First-principles data

MACE-MPA-0 (machine-learned potential) gives BaMg2LaFe (P4/mmm) (+2% biaxial strain in the (001) plane) an atomic volume of 30.1 Å³/atom.